hexagonal Ag2O in P-3m1, neutral O vacancy, 27-atom cell | DFT-PBE | mean outward shift of the defect site's first shell of neighbours: -0.127 Å | largest shift of a host atom: 0.129 Å
AlVSe4 in I-4, No. 82, neutral aluminum-on-vanadium antisite defect, 30-atom simulation cell, +1.2% equibiaxial strain parallel to (001) | DFT-PBEsol | mean outward shift of the defect site's first shell of neighbours: 0.120 Å | largest shift of a host atom: 0.163 Å
GaAlPAs in R3m, No. 160, neutral arsenic vacancy, 28-atom simulation cell | DFT-r2SCAN | mean outward shift of the defect site's first shell of neighbours: -0.245 Å | largest shift of a host atom: 0.314 Å
InGaAsSb in R3m, No. 160, neutral antimony-on-gallium antisite defect, 52-atom simulation cell | DFT (LDA) | mean outward shift of the defect site's first shell of neighbours: 0.228 Å | largest shift of a host atom: 0.326 Å
Hf4WC5 in R-3m, No. 166, neutral hafnium vacancy (site 1 of 2), 30-atom simulation cell | DFT-PBEsol | mean outward shift of the defect site's first shell of neighbours: 0.062 Å | largest shift of a host atom: 0.135 Å
Ge2Si in F222, neutral Si-on-Ge antisite (next to 2 Ge and 2 Si), under -1% of biaxial strain in the (110) plane ({100} on the underlying cubic axes), 30-atom cell | DFT-PBEsol | mean outward shift of the defect site's first shell of neighbours: -0.040 Å | largest shift of a host atom: 0.040 Å
Ta3Nb2C5 in C2/m, No. 12, neutral tantalum-on-niobium antisite defect, 30-atom simulation cell | DFT (LDA) | mean outward shift of the defect site's first shell of neighbours: -0.012 Å | largest shift of a host atom: 0.013 Å
HfZrSe4 in I-4m2, No. 119, neutral hafnium vacancy, 30-atom simulation cell | DFT-PBEsol | mean outward shift of the defect site's first shell of neighbours: 0.012 Å | largest shift of a host atom: 0.192 Å